DFT results

Calculations on the surface reaction cyclo[C(CH2CH3)(SiI)CHCHCHCH](ads) → EtCp(ads) + SiI(ads) on CoSi2(110) with mixed Co/Si termination with optB88-vdW//rev-vdW-DF2 (remark: the same calculation in rev-vdW-DF2 missed its lab check; the barrier may be too low, as DFT didn't follow the whole path) yield an activation barrier from the adsorbed reactant of 0.74 eV.